Computed values

NbVO₅ (space group P2₁/c); HSE06; calculated E_g^dir: 3.51 eV
InZrF7 (space group P42nm); r²SCAN; calculated E_g^dir: 6.35 eV